DFT results

1. palmierite-type Nb2Ba3O8, Ta_Nb defect, on 1 of 4 sublattice sites: DFT (r2SCAN) unit-cell parameter a 6.065 Å, c-axis lattice parameter 21.36 Å, ⟨d⟩ from the doped site to its 4 NNs 1.850 Å, change in average atomic volume 0.114 %